DFT results

1. (101) orthorhombic As1 Sc1 Te1 surface (Pnma): DFT (r2SCAN) E_surf 0.52 J m-2
2. In2Mo3O12 (Pbcn), (100) surface: DFT (r2SCAN) E_surf 0.41 J m-2
3. (210) cubic Ga1 Ir1 V6 surface (Pm-3): DFT (r2SCAN) E_surf 2.84 J m-2
4. TaGe (P213), (111) surface: DFT (r2SCAN) E_surf 2.11 J m-2
5. (111) cubic Ge15 Hf1 O48 Sr16 surface (Fm-3m): DFT (r2SCAN) E_surf 1.68 J m-2
6. (11-26) rhombohedral Bi1 Se2 surface (R-3m): r2SCAN+D4 E_surf 0.12 J m-2
7. (10-13) trigonal Se3 Sr1 Y2 surface (P-3m1): DFT (r2SCAN) E_surf 0.65 J m-2
8. (111) orthorhombic Mo1 W2 surface (Fmmm): DFT (r2SCAN) E_surf 3.58 J m-2
9. Cu2CdGeTe2S2 (C2), (100) surface: DFT (r2SCAN) (remark: may be polar) E_surf 0.77 J m-2
10. Sc3HfSi8 (Pmm2), (112) surface: DFT (LDA) E_surf 1.75 J m-2
11. (0001) trigonal Ni1 Se4 Ta2 surface (P-3m1): r2SCAN+rVV10 E_surf 0.20 J m-2
12. (203) orthorhombic Pd1 Sn6 Sr2 surface (Cmce): DFT (PBEsol) E_surf 0.77 J m-2
13. (102) orthorhombic Si1 Ta1 Zr1 surface (Pnma): DFT (r2SCAN) E_surf 2.49 J m-2
14. (001) triclinic Ni7 Pt1 Si8 surface (P-1), NM calculation: DFT (r2SCAN) E_surf 1.89 J m-2
15. (11-20) trigonal Co1 Ga1 Mn1 surface (P-3m1): DFT (r2SCAN) E_surf 1.76 J m-2
16. (131) monoclinic Hf1 N6 Y5 surface (C2/m): r2SCAN+rVV10 E_surf 1.44 J m-2